First-principles data

W at the Σ3 (111)[1-10] symmetric tilt grain boundary (coherent twin) in fcc Cu, 1.51 solute atoms per nm² by PBEsol (remark: the same calculation in r2SCAN missed its lab check; the solute's site lies off the boundary plane) => lowest segregation energy E_seg,min with respect to the most stable solute site in bulk Cu (negative if bound) -0.03 eV